DFT results

Crystal  Space group  Functional  Remark  Energy of mixing from K2WCl6 and K2WBr6 in the Fm-3m structure [meV/atom]
K2WBr5Cl  I4mm  DFT (PBEsol)  doubtful: it includes the strain energy of another functional's geometry  2.303
K2WBr2Cl4  I4/mmm  DFT (r2SCAN)  doubtful: it includes the strain energy of another functional's geometry  3.084